First-principles data

TiZrBa2N4 (I-4) was studied in PBEsol+DMFT, where its calculated energy gap equals 2.9 eV.
Within MACE-MPA-0 (machine-learned potential), AlIn3O6 (P-6m2) (+1.6% [11-20] uniaxial strain) is found to have a strain energy of 1.370 meV atom⁻¹ and a uniaxial stress (tension positive) of 2.147 GPa.
Within DFT-HSE06, AlWV (Cmcm) is found to have an average volume per atom of 14 Å^3/atom.
GaCoOsTi (F-43m) was studied in AM05, where its ΔE_f equals -0.5 eV per atom.
Within WC, HfNb5 (C2/m) is found to have a density of electronic states g(E) within roughly 0.2 eV on either side of the Fermi level of 1.525 states/eV per atom.
Ga3AlPAs3 (Amm2) was studied in DFT-HSE06, where its longest Ga bond length in the first coordination shell equals 2.466 Å.
Within DFT-r2SCAN, Mo4C3 (R3m) is found to have a density of electronic states g(E) within roughly 0.2 eV on either side of the Fermi level of 0.515 states/eV per atom.
Ti2WNbSi4 (Pmm2) was studied in r²SCAN+D3(BJ)+SOC (remark: doubtful: it includes the strain energy of another functional's geometry), where its ΔE_f equals -0.3 eV per atom.
Within SevenNet-l3i5 (machine-learned potential), SrSiN2 (I-42d) is found to have a ΔE_f of -1.2 eV per atom.
AuRaTeF (P4/nmm) was studied in DFT-PBEsol (remark: doubtful: the gap is so narrow that the bands may be inverted), where its directionally averaged hole effective mass (harmonic mean) equals 0.275 m_0.
Within DFT-r2SCAN, ZnIrTi4 (P4/mmm) is found to have a lowest zone-center optical phonon frequency (negative if imaginary) of 110.3 cm⁻¹.
Within M11-L, Ge4S7Te (R3m) is found to have a density of electronic states g(E) within roughly 0.4 eV on either side of the Fermi level of 0.300 states/eV per atom.